DFT results

Al2O3 (C2/m), Co migration by the interstitial mechanism, θ-phase, charge 0, unpaired electrons: 1
functional: HSE06 hybrid DFT
migration barrier (along [0 1 0]): 0.03 eV

tetragonal Ga2 Ge1 Te1 (No. 122), B dopant on a Ge site (B_Ge), optimal growth conditions for forming the defect
functional: r²SCAN+rVV10 with HSE06 band edges
formation energy with Fermi level in mid gap: 0.71 eV

BeTe (F-43m), interstitial Be
functional: r²SCAN with HSE06 band edges
unpaired electrons (charge +2): 0.00
unpaired electrons (charge +1): 1
unpaired electrons (charge 0): 0.00
unpaired electrons (charge -2): 0.00

Mg2Ir5GaB2 (P4/mbm), (100) surface, ending in Mg over Ir
functional: r2SCAN meta-GGA
work function: 4.59 eV

tetragonal Sr2ZnMoO6, N dopant on an O site (N_O), 4e (0, 0, 0.26)
functional: DD-RSH-CAM
transition level above valence band (+3/+2): 2.10 eV
transition level below conduction band (+3/+2): 2.60 eV

triclinic In4 O12 Sn3 (No. 1), interstitial O (O_i)
functional: r²SCAN with HSE06 band edges
zero phonon line (electron capture at charge +1): 1.68 eV
relaxation energy (electron capture at charge +1): 1.14 eV
mean phonon energy (electron capture at charge +1): 75 meV
lower bound on the Huang Rhys factor (electron capture at charge +1): 15.3
classical barrier to nonradiative capture (electron capture at charge +1): 0.07 eV

orthorhombic Cl3 N1 Nd2(110) (No. 60), terminated by a half-occupied layer of Cl over Cl
functional: r2SCAN meta-GGA
remark: 4f levels left out
empty surface states below conduction bottom: 0.19 eV
tensile surface stress averaged over directions: 0.2 N/m

orthorhombic Bi1 Mo1 O8 P1 Rb2(011) (No. 73), terminated by Rb over BiO
functional: r2SCAN meta-GGA
tensile surface stress averaged over directions: 0.2 N/m

rhombohedral Al1 Ga1 P2 (No. 160), missing P atom (v_P), Wyckoff site 3a, x = 0, y = 0, z = 0.62
functional: HSE06 hybrid DFT
remark: further charges may be stable
transition level above valence band (+3/+1): 0.39 eV
transition level below conduction band (+3/+1): 1.87 eV
transition level above valence band (+1/-1): 1.25 eV
transition level below conduction band (+1/-1): 1.01 eV
transition level above valence band (-1/-2): 2.20 eV
transition level below conduction band (-1/-2): 0.06 eV

ScGe2 (Cmcm), dilute Fe solute
functional: r2SCAN meta-GGA
remark: it replaces Ge; with a chemical potential of 0.0 eV for the replaced atom
heat of solution from its element: 1.20 eV

monoclinic C2 Cs1 O2(001) (No. 12), terminated by Cs over 2 O, from the bulk band edges
functional: r2SCAN meta-GGA
electron affinity: 0.80 eV

triclinic O13 Sc2 Te5(001) (No. 2), terminated by Te (out of TeO) over O (out of TeO) and O
functional: r²SCAN+rVV10
tensile surface stress averaged over directions: 0.0 N/m

C8H8Cu2N8 (P21/c), (010) surface, ending in Cu over N and, on the other side, ending in H over H
functional: r²SCAN+rVV10
mean surface energy: 0.36 J/m²
mean tensile surface stress averaged over directions: -0.3 N/m

monoclinic Ca2 O6 Sb1 Sc1 (No. 14), missing Sc atom (v_Sc), optimal growth conditions for forming the defect
functional: r²SCAN with HSE06 band edges
remark: further charges may be stable
formation energy with Fermi level in mid gap: 1.81 eV

tetragonal Cu2 Hg1 Se4 Si1(101) (No. 121), terminated by a half-occupied layer of Hg over Se, from the bulk band edges
functional: HSE06 hybrid DFT
ionization energy: 5.31 eV

CsCl-type LuCd (Pm-3m), (111) surface, ending in Lu over Cd
functional: r2SCAN meta-GGA
work function: 2.73 eV

tetragonal O4 Sn2 Ti1 (No. 135), antisite Sn on the Ti sublattice (Sn_Ti), optimal growth conditions for forming the defect
functional: r²SCAN with HSE06 band edges
remark: further charges may be stable
formation energy with Fermi level in mid gap: 0.35 eV

monoclinic Cd1 Cu2 S2 Se2 Si1 (No. 5), missing S atom (v_S)
functional: r²SCAN with HSE06 band edges
unpaired electrons (charge +2): 0.00
unpaired electrons (charge 0): 0.00
unpaired electrons (charge -1): 1

Sr2ZnAl3 (Cm), (20-1) surface, ending in Sr over Al and Zn
functional: r2SCAN meta-GGA
work function: 2.44 eV

monoclinic zirconium oxide (No. 14), Na interstitial (Na_i)
functional: r²SCAN with HSE06 band edges
remark: further charges may be stable
unpaired electrons (charge +1): 0.00
unpaired electrons (charge 0): 1

monoclinic O8 Sr2 V3(110) (No. 12), terminated by O over O and SrV
functional: r²SCAN+U
filled surface states above valence top: 0.59 eV
tensile surface stress averaged over directions: 0.9 N/m

Cd4Te3S (Pmn21), (010) surface, ending in Cd over Te, from the bulk band edges
functional: HSE06 hybrid DFT
electron affinity: 4.27 eV

tetragonal Fe1 Ni3 (No. 139), dilute solid solution of palladium
functional: r2SCAN meta-GGA
remark: it replaces Ni; with a chemical potential of -0.05 eV for the replaced atom
heat of solution from its element: 0.20 eV

sinoite (disilicon dinitride oxide), B dopant on a Si site adjacent to the H interstitial (B_Si–H_i)
functional: HSE06 hybrid DFT
remark: B_Si–H_i(-2) is lower with its parts further apart; shallow levels aren't counted
lowest stable charge: -2 e

MnGaGe (P4/nmm), (100) surface, ending in MnGaGe over MnGaGe
functional: r2SCAN meta-GGA
moment within spheres of topmost atoms (Mn): 3.76 μB

rhombohedral perovskite lanthanum aluminum oxide, missing La atom adjacent to the H interstitial (v_La–H_i)
functional: r2SCAN meta-GGA
remark: v_La–H_i(-4) is lower with its parts further apart; at or just beyond a band edge in HSE06
transition level above valence band (-2/-4): 4.60 eV

orthorhombic Cd1 Cu2 S4 Si1 (No. 31), N dopant on a S site (N_S), Wyckoff site 2a, x = 0, y = 0.71, z = 0.34
functional: r²SCAN with HSE06 band edges
remark: further charges may be stable
zero phonon line (electron capture at charge 0): 1.68 eV
relaxation energy (electron capture at charge 0): 0.18 eV
mean phonon energy (electron capture at charge 0): 49 meV
classical barrier to nonradiative capture (electron capture at charge 0): 3.06 eV
emission peak if radiative (electron capture at charge 0): 1.50 eV
emission width at 300 K (electron capture at charge 0): 0.26 eV

monoclinic N3 W1 Y1(001) (No. 15), terminated by N over 2 N
functional: r2SCAN meta-GGA
filled surface states above valence top: 0.53 eV
empty surface states below conduction bottom: 0.14 eV
tensile surface stress averaged over directions: 4.2 N/m

monoclinic Ge1 O6 S2 (No. 14), Cl dopant on an O site (Cl_O), site 4e, (x, y, z) = (0.3, 0.72, 0.59), μ limit with the lowest defect E_form
functional: r²SCAN with HSE06 band edges
formation energy with Fermi level in mid gap: 2.51 eV

NaPrSe2 (R-3m)
functional: r²SCAN+rVV10
nearest neighbours (Pr–Se): 2.98 Å
nearest neighbours (Na–Se): 3.04 Å

triclinic Cu2 S1 Se3 Sn1 Zn1 (No. 1), Al dopant on a Sn site (Al_Sn)
functional: r²SCAN with HSE06 band edges
transition level above valence band (0/-1): 0.03 eV
transition level below conduction band (0/-1): 0.87 eV

MoIr1−xRhx (x = 0.767) (No. 51), substitutionally disordered alloy
functional: r2SCAN meta-GGA
mixing energy: -2.6 meV/atom
interaction parameter: -0.029 eV per shared site
density: 12.55 g/cm³
volume above Vegard's law: 0.0 %